DFT results

At the PET-MAD-S 1.6 (machine-learned potential) level, a neutral vacancy on the Zr sublattice in ZrV$_{4}$Ru$_{5}$ (P4/mmm, No. 123) (supercell size: 40 atoms, reference: pure elements) shows a ΔE$_{f}$ of 2.75 eV.
At the rev-vdW-DF2 level, LaTiO$_{3}$ (lanthanum titanium trioxide) (P$\bar{1}$, No. 2) (remark: doubtful: the average over energy may be far from the value at the Fermi level itself, and can even change the other way) shows an electronic density of states near the Fermi level (within about 0.4 eV) of 0.298 states/eV per atom.